{"formula": "AcAg2BS4", "sg": "I222", "case": "-3.6% uniaxial strain along [100]", "xc": "HSE06 hybrid DFT", "cell volume per atom [Å^3/atom]": 19.9}
{"formula": "OsGa", "sg": "Pm-3m", "xc": "PET-OMat-S (machine-learned potential)", "remark": "without LO-TO splitting", "highest phonon wavenumber at q = 0 (without LO–TO splitting) [1/cm]": 194}
{"formula": "BeZn3Te4", "sg": "P3m1", "xc": "HSE06 hybrid DFT", "calculated minimum vertical band gap [eV]": 2.525}
{"formula": "W2IrNi", "sg": "Pmm2", "xc": "PET-OMat-S (machine-learned potential)", "min. optical phonon freq. at Γ (imag. as negative) [1/cm]": 62.22}
{"formula": "chalcopyrite silver aluminum diselenide", "xc": "r2SCAN meta-GGA", "maximum zone-centre phonon frequency ω_max of the modelled cell [1/cm]": 360.2}
{"formula": "MgRuAs", "sg": "P4/nmm", "xc": "DFT-LDA", "heat of formation [eV atom⁻¹]": -0.43}
{"formula": "Tl2SnSTe2", "sg": "P3m1", "xc": "rev-vdW-DF2", "heat of formation [eV atom⁻¹]": -0.32}
{"formula": "RuAl5", "sg": "Pmmm", "xc": "GGA-PBEsol", "min. optical phonon freq. at Γ (imag. as negative) [1/cm]": 132.7}
{"formula": "CdB2ZrS3O3", "sg": "P1", "xc": "r2SCAN+D3(BJ)", "remark": "doubtful: it includes the strain energy of another functional's geometry", "heat of formation [eV atom⁻¹]": -1.81}
{"formula": "NbReS3Se", "sg": "P3m1", "xc": "DFT-LDA", "calculated band gap [eV]": 0.00}
{"formula": "Sn2PbSi5", "sg": "P-42m", "xc": "SevenNet-0 (machine-learned potential)", "min. optical phonon freq. at Γ (imag. as negative) [1/cm]": 55.66}
{"formula": "AgLiHgSiS4", "sg": "I-4", "xc": "PBEsol+D3(BJ)", "heat of formation [eV atom⁻¹]": -0.73}
{"formula": "RbCuSe", "sg": "I4/mmm", "xc": "r2SCAN meta-GGA", "me* [m_0]": 0.51}
{"formula": "BaMgBiF", "sg": "P4/nmm", "xc": "GGA-PBEsol", "remark": "doubtful", "reciprocal of the direction-averaged inverse hole effective mass [m_0]": 0.325}
{"formula": "Fr2Se2S", "sg": "Cmc21", "xc": "r2SCAN+D3(BJ)-ATM+SOC", "me* [m_0]": 0.59}
{"formula": "indium(III) phosphate", "sg": "C2221", "xc": "GGA-PBEsol", "calculated density [g/cm^3]": 3.739, "mean nearest-neighbor separation [Å]": 1.630, "unit-cell edge length b [Å]": 7.248, "unit-cell parameter c [Å]": 7.510, "d_min(In–any atom) [Å]": 2.034, "lab value": "InPO4 (orthorhombic, Cmcm): density = 4.828 g/cm³"}
{"formula": "gallium orthoniobate", "sg": "P21212", "xc": "revTPSS", "reciprocal of the direction-averaged inverse hole effective mass [m_0]": 1.736}
{"formula": "Mn2Nb5", "sg": "R-3m", "xc": "GGA-PBEsol", "single-crystal elastic constant C33 [GPa]": 291.3, "single-crystal elastic constant C44 [GPa]": 80.95, "Poisson's ratio (Voigt–Reuss–Hill average)": 0.352, "longitudinal sound velocity vl (polycrystalline) [km/s]": 5.773, "isotropic aggregate VS [km/s]": 2.758, "Debye temperature from elastic constants [K]": 371.0}
{"formula": "YNiC2", "sg": "Amm2", "xc": "PET-OMAD-S (machine-learned potential)", "cell volume per atom [Å^3/atom]": 11.9}
{"formula": "Ca2LaInN", "sg": "P4/mmm", "xc": "DFT-LDA", "remark": "doubtful: it includes the strain energy of another functional's geometry", "heat of formation [eV atom⁻¹]": -0.91}
{"formula": "Ag2HgSiS2Se2", "sg": "C2", "xc": "r2SCAN meta-GGA", "me* [m_0]": 0.16}
{"formula": "TaNb2Se6H3", "sg": "Cm", "xc": "rev-vdW-DF2", "cell volume per atom [Å^3/atom]": 17.1}
{"formula": "Ge2Sc2Se5", "sg": "R3m", "xc": "DFT-LDA", "D(E) averaged from about 0.2 eV below to about 0.2 eV above EF [states/eV per atom]": 0.216}
{"formula": "TaMo5Ir2", "sg": "P-4m2", "xc": "GGA-PBEsol", "heat of formation [eV atom⁻¹]": -0.17}